Simulation summary

Ta3TiCu3O11 (No. 167); r2SCAN+U; shear modulus 48 GPa; Young's modulus 134 GPa
Sc2ZrAs2Se (Immm); r2SCAN+rVV10; shear modulus 61 GPa; Young's modulus 153 GPa
N2H8K10NaZn6RhF28 (No. 1); r2SCAN+rVV10; shear modulus 25 GPa; Young's modulus 65 GPa
Ni2Th2Ca (No. 187); r²SCAN; shear modulus 6 GPa; Young's modulus 17 GPa
AlBe16Pd4Li3 (No. 215); r²SCAN; shear modulus 112 GPa; Young's modulus 260 GPa
Al2BaSi2 (No. 139); GGA-PBEsol; shear modulus 33 GPa; Young's modulus 81 GPa
Mn3HF5 (No. 65); r2SCAN+U; shear modulus 29 GPa; Young's modulus 78 GPa
Nb13Ge3 (No. 202); r²SCAN; shear modulus 75 GPa; Young's modulus 197 GPa